Simulation summary

crystal  case  method  remark  result
(2×1) phase of Cl-covered Si(001)  reaction SiH2(g) + Cl* → SiH2Cl* (insertion in a surface bond) at a surface Ge atom next to Si, 2.36 nm² supercell  transition-state theory on HSE06-D3(BJ)//r2SCAN+rVV10  not checked against measurements; a higher saddle may lie on the way; a lower path may exist  log10[k(400 °C)/s⁻¹], starting from the adsorbed state 4.8; log10[k(600 °C)/s⁻¹], starting from the adsorbed state 6.6; log10[k(800 °C)/s⁻¹], starting from the adsorbed state 7.8; log10[k(1000 °C)/s⁻¹], starting from the adsorbed state 8.6
amorphous SiO2 slab with an areal density of 4.1 OH per nm²  etch step (*O)2SiF2 + HF(g) + NH3(g) → (*O)SiF3 + *OH + NH3(g) (HF breaking the Si-O back bond, with NH3 as the proton's relay; once the site has reacted with 1 HF), starting geometry around one Si atom: Si-F bonds of 1.57 and 1.58 Å, Si-O bonds of 1.59 and 1.61 Å, in a cell of 1.45 nm²  transition-state theory on r2SCAN+rVV10  this method missed its lab check on barriers; a higher saddle may lie on the way; one patch of a glass that a learned potential made; one site of one small amorphous model; the products lie above the transition state; the surface is metastable, as it has a lower form  log10 of the kinetic constant in s⁻¹ for the adsorbed molecule passing over the barrier at 25 °C 2.7; log10 of the kinetic constant in s⁻¹ for the adsorbed molecule passing over the barrier at 250 °C 6.8; log10 of the kinetic constant in s⁻¹ for the adsorbed molecule passing over the barrier at 600 °C 9.0
Si(001) 2x1 (rest of the surface covered with Cl)  reaction GeH3Cl(g) → GeH3* + Cl* (dissociative adsorption) at the two atoms of one dimer (bare Si and bare Si), cell area 2.36 nm²  transition-state theory on HSE06-D3(BJ)//r2SCAN+rVV10  r2SCAN+rVV10 missed its lab check on barriers  base-10 log of the elementary-step rate constant, in s⁻¹, from the adsorbed initial state at 400 °C 11.7; base-10 log of the elementary-step rate constant, in s⁻¹, from the adsorbed initial state at 600 °C 11.9; base-10 log of the elementary-step rate constant, in s⁻¹, from the adsorbed initial state at 800 °C 12.0; base-10 log of the elementary-step rate constant, in s⁻¹, from the adsorbed initial state at 1000 °C 12.1